DFT results

formula, system, functional, remark, result
AlAs (F-43m) with Ge on 6.25% of the Al sites (1.4×10²¹ cm⁻³), "periodic array of neutral dopants, at the undoped r2SCAN lattice, no spin-orbit coupling", TASK on r2SCAN geometries, not checked against measurements, calculated mean energy of the minority-spin impurity band in the gap (above the valence band edge) 2.39 eV; calculated bottom of the minority-spin impurity band in the gap (above the valence band edge) 2.16 eV; calculated top of the minority-spin impurity band in the gap (above the valence band edge) 2.49 eV; filling of the minority-spin impurity band in the gap 2 %; share on Ge of the minority-spin impurity band in the gap 32 %; share on Ge's neighbors of the minority-spin impurity band in the gap 44 %
MgZnO2 (Pmc21) with 12.5% of the Mg sites occupied by W (2.6×10²¹ cm⁻³), "ordered alloy, periodically repeated neutral dopants, lattice constants fixed at the undoped r2SCAN values, no SOC", r²SCAN, not checked against measurements; the host is distorted throughout the cell, calculated mean energy of the minority-spin impurity band in the gap (above the valence band edge) 2.16 eV; calculated bottom of the minority-spin impurity band in the gap (above the valence band edge) 1.69 eV; calculated top of the minority-spin impurity band in the gap (above the valence band edge) 2.32 eV; filling of the minority-spin impurity band in the gap 100 %; share on W of the minority-spin impurity band in the gap 21 %; share on W's neighbors of the minority-spin impurity band in the gap 16 %
Ti-doped 2H-WSe2 (P63/mmc) with 4.17% of W sites substituted (6.7×10²⁰ cm⁻³), "layered bulk, periodic dopants (q = 0), undoped r2SCAN+rVV10 cell, w/o SOC", TASK on r2SCAN+rVV10 geometries, not checked against measurements; its carriers are neither clearly free nor bound; the valence band edge is ill-defined, calculated mean energy of the minority-spin impurity band in the gap (above the valence band edge) 0.17 eV; calculated bottom of the minority-spin impurity band in the gap (above the valence band edge) 0.12 eV; calculated top of the minority-spin impurity band in the gap (above the valence band edge) 0.27 eV; filling of the minority-spin impurity band in the gap 0.0 %; share on Ti of the minority-spin impurity band in the gap 15 %; share on Ti's neighbors of the minority-spin impurity band in the gap 11 %
MgZnO2 (Pmc21) with 6.25% of the Zn sites occupied by W (1.3×10²¹ cm⁻³), "ordered alloy, periodic array of neutral dopants, at the undoped r2SCAN lattice, site symmetry 1, no spin-orbit coupling", r²SCAN, "not checked against measurements; another form is close in energy, and other methods may prefer it", calculated mean energy of the minority-spin impurity band in the gap (above the valence band edge) 2.20 eV; calculated bottom of the minority-spin impurity band in the gap (above the valence band edge) 1.92 eV; calculated top of the minority-spin impurity band in the gap (above the valence band edge) 2.27 eV; filling of the minority-spin impurity band in the gap 100 %; share on W of the minority-spin impurity band in the gap 24 %; share on W's neighbors of the minority-spin impurity band in the gap 16 %
"carbon-doped c-BN (F-43m) (C on 1.56% of N sites, 1.3×10²¹ C atoms per cm³)", "ordered neutral dopants, r2SCAN lattice parameters of the pristine host, site symmetry 3m, spin-orbit coupling neglected", r²SCAN, "not checked against measurements; another form is close in energy, and other methods may prefer it", calculated mean energy of the minority-spin impurity band in the gap (above the valence band edge) 0.58 eV; calculated bottom of the minority-spin impurity band in the gap (above the valence band edge) 0.30 eV; calculated top of the minority-spin impurity band in the gap (above the valence band edge) 0.82 eV; filling of the minority-spin impurity band in the gap 0.0 %; share on C of the minority-spin impurity band in the gap 25 %; share on C's neighbors of the minority-spin impurity band in the gap 20 %
MgZnO2 (Pmc21) with 12.5% of the Mg sites occupied by Sb (2.6×10²¹ cm⁻³), "ordered alloy host, neutral dopants in a periodic supercell, lattice fixed at undoped r2SCAN values, C_s site, without spin-orbit coupling", LAK on r2SCAN geometries, "not checked against measurements; the host is distorted throughout the cell; another form is close in energy, and other methods may prefer it", calculated mean energy of the minority-spin impurity band in the gap (above the valence band edge) 0.79 eV; calculated bottom of the minority-spin impurity band in the gap (above the valence band edge) 0.51 eV; calculated top of the minority-spin impurity band in the gap (above the valence band edge) 0.89 eV; filling of the minority-spin impurity band in the gap 100 %; share on Sb of the minority-spin impurity band in the gap 26 %; share on Sb's neighbors of the minority-spin impurity band in the gap 56 %
AlSb (F-43m) at 6.25% C occupancy of the Al site (1.1×10²¹ C atoms per cm³), "non-SOC calculation, ordered array of charge-neutral dopants, undoped r2SCAN+rVV10 cell parameters", LAK on r2SCAN geometries, not checked against measurements, calculated mean energy of the minority-spin impurity band in the gap (above the valence band edge) 1.00 eV; calculated bottom of the minority-spin impurity band in the gap (above the valence band edge) 0.59 eV; calculated top of the minority-spin impurity band in the gap (above the valence band edge) 1.12 eV; filling of the minority-spin impurity band in the gap 6 %; share on C of the minority-spin impurity band in the gap 16 %; share on C's neighbors of the minority-spin impurity band in the gap 49 %